DFT results

Calculations on Ba2Nb2O7 [C2/m] with r2SCAN yield an electron band mass of 0.58 m0.
With PBEsol, we obtain for BeMg2SeTe3Zn [Amm2, no. 38] an electron band mass of 0.16 m0.
With LDA, we obtain for InAlS3 [R32] an electron band mass of 0.13 m0.
With r2SCAN, we obtain for CuHgLiS4Sn [I-4, no. 82] an electron band mass of 0.15 m0.
With r2SCAN+D3(BJ)-ATM, we obtain for Na6OTe2 [P-3m1, no. 164] an electron band mass of 0.24 m0.
Calculations on LaO2ScTe [I4mm, no. 107] with SCAN+rVV10 yield an electron band mass of 1.55 m0.
With PBEsol, we obtain for Bi2Cs2SrZn [P-4m2, no. 115] (remark: doubtful: the gap is so narrow that the bands may be inverted) an electron band mass of 0.07 m0.
With PBEsol+U, we obtain for BeCdSe4Zn2 [P-42m, no. 111] an electron band mass of 0.13 m0.
With GFN1-xTB (tight binding), we obtain for B7NP6 [I-4m2, no. 119] an electron band mass of 0.79 m0.
With PBEsol, we obtain for Cl6CsGaPb [P312, no. 149] an electron band mass of 1.27 m0.
With MVS, we obtain for HfPb2Se4 [I4/mmm, no. 139] (remark: doubtful) an electron band mass of 0.27 m0.
Calculations on Na2SSe [P6_3mc, no. 186] with LAK yield an electron band mass of 0.45 m0.